Crystal  Symmetry  System  Functional  Remark  Result
one C atom on free-standing monolayer h-BN with a four-atom hole (one N and its three neighbours) whose 6 rim atoms are replaced by O  -  where it lands  r2SCAN+rVV10  bonds of the sheet break open; the atom pulls one of the sheet's from its place  computed gap between the filled and empty levels at Γ (in a periodic sheet of 68 atoms) 2.01 eV
YAl3N4  Cm, #8  Re at the Y position (Re_Y), ordered alloy  r2SCAN  -  distance from the Re atom to its nearest neighbour, N (charge +1) 1.91 Å; displacement of the Re atom from the lattice site (charge +1) 0.23 Å